First-principles data

crystal; space group; case; method; result
Y3Au3Sb4; I-43d; -; AMSET without the carriers' screening of phonons (r2SCAN's bands fitted to HSE06's, with spin-orbit coupling); "mobility of electrons at 600 K by AMSET 151 cm²/(V s); peak power factor with electrons at 600 K by AMSET 65.2 μW/(cm K²); Seebeck coefficient with 10¹⁹ electrons per cm³ at 600 K by AMSET -337 μV/K; peak figure of merit with electrons at 600 K for an assumed lattice 1.26; mobility of electrons at 600 K by AMSET along the second-best axis 151 cm²/(V s); rate at which polar phonons scatter electrons in the pure crystal at 600 K 31.9 per ps"
Ca2ZnP2; Cmc21; -; AMSET without the carriers' screening of phonons (r2SCAN's bands fitted to HSE06's, with spin-orbit coupling); "mobility of electrons at 600 K by AMSET 37 cm²/(V s); peak power factor with electrons at 600 K by AMSET 7.2 μW/(cm K²); Seebeck coefficient with 10¹⁹ electrons per cm³ at 600 K by AMSET -291 μV/K; peak figure of merit with electrons at 600 K for an assumed lattice 0.33; mobility of electrons at 600 K by AMSET along the second-best axis 14 cm²/(V s); rate at which polar phonons scatter electrons in the pure crystal at 600 K 117.0 per ps"
Ba3In2P4; C2/c; -; AMSET without the carriers' screening of phonons (r2SCAN's bands fitted to HSE06's, with spin-orbit coupling); "mobility of electrons at 600 K by AMSET 8 cm²/(V s); peak power factor with electrons at 600 K by AMSET 8.3 μW/(cm K²); Seebeck coefficient with 10¹⁹ electrons per cm³ at 600 K by AMSET -444 μV/K; peak figure of merit with electrons at 600 K for an assumed lattice 0.40; mobility of electrons at 600 K by AMSET along the second-best axis 6 cm²/(V s); rate at which polar phonons scatter electrons in the pure crystal at 600 K 259.3 per ps"
kesterite Ag2ZnGeS4; -; -; AMSET without the carriers' screening of phonons (r2SCAN's bands fitted to HSE06's, with spin-orbit coupling); "mobility of electrons at 600 K by AMSET 93 cm²/(V s); peak power factor with electrons at 600 K by AMSET 4.4 μW/(cm K²); Seebeck coefficient with 10¹⁹ electrons per cm³ at 600 K by AMSET -193 μV/K; peak figure of merit with electrons at 600 K for an assumed lattice 0.22; mobility of electrons at 600 K by AMSET along the second-best axis 90 cm²/(V s); rate at which polar phonons scatter electrons in the pure crystal at 600 K 76.2 per ps"
CsAl(SeO4)2; P-3; -; AMSET without the carriers' screening of phonons (r2SCAN's bands fitted to HSE06's, with spin-orbit coupling); "mobility of electrons at 600 K by AMSET 4 cm²/(V s); peak power factor with electrons at 600 K by AMSET 1.1 μW/(cm K²); Seebeck coefficient with 10¹⁹ electrons per cm³ at 600 K by AMSET -308 μV/K; peak figure of merit with electrons at 600 K for an assumed lattice 0.06; mobility of electrons at 600 K by AMSET along the second-best axis 5 cm²/(V s); rate at which polar phonons scatter electrons in the pure crystal at 600 K 613.9 per ps"
Bi2OS2; P4/nmm; -; AMSET without the carriers' screening of phonons (r2SCAN's bands fitted to HSE06's, with spin-orbit coupling); "mobility of electrons at 600 K by AMSET 51 cm²/(V s); peak power factor with electrons at 600 K by AMSET 16.5 μW/(cm K²); Seebeck coefficient with 10¹⁹ electrons per cm³ at 600 K by AMSET -335 μV/K; peak figure of merit with electrons at 600 K for an assumed lattice 0.70; mobility of electrons at 600 K by AMSET along the second-best axis 77 cm²/(V s); rate at which polar phonons scatter electrons in the pure crystal at 600 K 155.8 per ps"
NaSb3O4Cl2; Amm2; -; AMSET without the carriers' screening of phonons (r2SCAN's bands fitted to HSE06's, with spin-orbit coupling); "mobility of electrons at 600 K by AMSET 6 cm²/(V s); peak power factor with electrons at 600 K by AMSET 3.0 μW/(cm K²); Seebeck coefficient with 10¹⁹ electrons per cm³ at 600 K by AMSET -341 μV/K; peak figure of merit with electrons at 600 K for an assumed lattice 0.14; mobility of electrons at 600 K by AMSET along the second-best axis 8 cm²/(V s); rate at which polar phonons scatter electrons in the pure crystal at 600 K 431.8 per ps"
Ca3(BO3)P; P63/mmc; temperature: 600, carriers: electrons, doping: 19; AMSET, without screening, in r2SCAN with spin-orbit coupling; "mobility of electrons at 600 K by AMSET 3 cm²/(V s); Seebeck coefficient with 10¹⁹ electrons per cm³ at 600 K by AMSET -479 μV/K; peak power factor with electrons at 600 K by AMSET 5.4 μW/(cm K²)"
ordered Mg0.5Hg0.5Te; I-42d; temperature: 600, bands: hse06, carriers: electrons, doping: 19; AMSET without the carriers' screening of phonons (r2SCAN's bands fitted to HSE06's, with spin-orbit coupling); "mobility of electrons at 600 K by AMSET 104 cm²/(V s); mobility of electrons at 600 K by AMSET along the second-best axis 103 cm²/(V s); share of polar phonons in the pure crystal's scattering of electrons at 600 K 98 %; rate at which polar phonons scatter electrons in the pure crystal at 600 K 114.5 per ps; mobility with 10¹⁹ electrons per cm³ at 600 K by AMSET 84 cm²/(V s); conductivity with 10¹⁹ electrons per cm³ at 600 K by AMSET 135 S/cm"
zinc blende MgTe; -; -; AMSET without the carriers' screening of phonons (r2SCAN's bands fitted to HSE06's, with spin-orbit coupling); "mobility of electrons at 600 K by AMSET 81 cm²/(V s); peak power factor with electrons at 600 K by AMSET 9.2 μW/(cm K²); Seebeck coefficient with 10¹⁹ electrons per cm³ at 600 K by AMSET -216 μV/K; peak figure of merit with electrons at 600 K for an assumed lattice 0.27; mobility of electrons at 600 K by AMSET along the second-best axis 81 cm²/(V s); rate at which polar phonons scatter electrons in the pure crystal at 600 K 96.9 per ps"
Rh2Sn3S3; R-3; -; AMSET without the carriers' screening of phonons (r2SCAN's bands fitted to HSE06's, with spin-orbit coupling); "mobility of electrons at 600 K by AMSET 9 cm²/(V s); peak power factor with electrons at 600 K by AMSET 18.7 μW/(cm K²); Seebeck coefficient with 10¹⁹ electrons per cm³ at 600 K by AMSET -528 μV/K; peak figure of merit with electrons at 600 K for an assumed lattice 0.85; mobility of electrons at 600 K by AMSET along the second-best axis 7 cm²/(V s); rate at which polar phonons scatter electrons in the pure crystal at 600 K 97.5 per ps"
chalcopyrite CuAlS2; I-42d; temperature: 600, carriers: electrons, doping: 19; AMSET, without screening, in r2SCAN with spin-orbit coupling; "mobility of electrons at 600 K by AMSET 56 cm²/(V s); Seebeck coefficient with 10¹⁹ electrons per cm³ at 600 K by AMSET -357 μV/K; peak power factor with electrons at 600 K by AMSET 22.3 μW/(cm K²)"
MgSnAsP; Cc; temperature: 600, bands: hse06, carriers: electrons, doping: 19; AMSET without the carriers' screening of phonons (r2SCAN's bands fitted to HSE06's, with spin-orbit coupling); "mobility of electrons at 600 K by AMSET 431 cm²/(V s); mobility of electrons at 600 K by AMSET along the second-best axis 390 cm²/(V s); share of polar phonons in the pure crystal's scattering of electrons at 600 K 95 %; rate at which polar phonons scatter electrons in the pure crystal at 600 K 24.3 per ps; mobility with 10¹⁹ electrons per cm³ at 600 K by AMSET 214 cm²/(V s); conductivity with 10¹⁹ electrons per cm³ at 600 K by AMSET 343 S/cm"
chalcopyrite BeSiAs2; -; -; AMSET without the carriers' screening of phonons (r2SCAN's bands fitted to HSE06's, with spin-orbit coupling); "mobility of electrons at 600 K by AMSET 250 cm²/(V s); peak power factor with electrons at 600 K by AMSET 60.3 μW/(cm K²); Seebeck coefficient with 10¹⁹ electrons per cm³ at 600 K by AMSET -397 μV/K; peak figure of merit with electrons at 600 K for an assumed lattice 1.68; mobility of electrons at 600 K by AMSET along the second-best axis 227 cm²/(V s); rate at which polar phonons scatter electrons in the pure crystal at 600 K 15.5 per ps"
BaCuScS3; Cmcm; -; AMSET without the carriers' screening of phonons (r2SCAN's bands fitted to HSE06's, with spin-orbit coupling); "mobility of electrons at 600 K by AMSET 10 cm²/(V s); peak power factor with electrons at 600 K by AMSET 3.9 μW/(cm K²); Seebeck coefficient with 10¹⁹ electrons per cm³ at 600 K by AMSET -334 μV/K; peak figure of merit with electrons at 600 K for an assumed lattice 0.19; mobility of electrons at 600 K by AMSET along the second-best axis 7 cm²/(V s); rate at which polar phonons scatter electrons in the pure crystal at 600 K 271.4 per ps"
Ag2MgGeSe4; I-4; -; AMSET without the carriers' screening of phonons (r2SCAN's bands fitted to HSE06's, with spin-orbit coupling); "mobility of electrons at 600 K by AMSET 134 cm²/(V s); peak power factor with electrons at 600 K by AMSET 4.7 μW/(cm K²); Seebeck coefficient with 10¹⁹ electrons per cm³ at 600 K by AMSET -171 μV/K; peak figure of merit with electrons at 600 K for an assumed lattice 0.24; mobility of electrons at 600 K by AMSET along the second-best axis 128 cm²/(V s); rate at which polar phonons scatter electrons in the pure crystal at 600 K 64.7 per ps"